Simulation summary

[r2SCAN] BaAgP (P6₃/mmc, no. 194) (remark: without LO-TO splitting): highest Γ-point phonon frequency = 216 cm^-1